{"formula": "CSe2", "sg": "Pa-3", "xc": "rev-vdW-DF2", "bulk modulus [GPa]": 54}
{"formula": "trigonal Al3NP2", "sg": "P3m1, trigonal", "case": "on the lattice of Ga3NP2", "xc": "r2SCAN", "bulk modulus [GPa]": 99}